[r2SCAN+rVV10] H-Ge(111) surface with each top Ge atom singly terminated, etch step (*Ge)SiI3 + H(g) → *Ge• + SiHI3(g) (H• breaking the last Si-Ge back bond, from the Si side), in-plane cell area of 1.25 nm²: Si-H distance at the transition state (a bond that the reaction forms) = 1.50 Å, silicon–germanium separation in the transition state for the bond that breaks = 2.77 Å, lower limit on the imaginary-mode frequency νi at the saddle point = 236 cm⁻¹